Calculated properties

thermal atomic layer deposition of Cu on Cu(111) using Cu(hfac)2 followed by (CH3)3CNH2, doses: 10 Pa for 2 s then 100 Pa for 10 s, with 5 s purges, hfac: hexafluoroacetylacetonate by a mean-field microkinetic model on RPBE//rev-vdW-DF2 (worse than guessing on published processes) (remark: this model missed its lab check; the precursor already loosens a ligand as it lands; the model has no sink for the precursor's carbon, so any that stays limits growth; no growth of Cu; that may be false, as this functional puts deposition too far uphill) → net growth per cycle (GPC) of Cu at 100 °C 0.00 atoms/nm², net growth per cycle (GPC) of Cu at 200 °C 0.00 atoms/nm², net growth per cycle (GPC) of Cu at 300 °C 0.00 atoms/nm², net growth per cycle (GPC) of Cu at 400 °C 0.00 atoms/nm²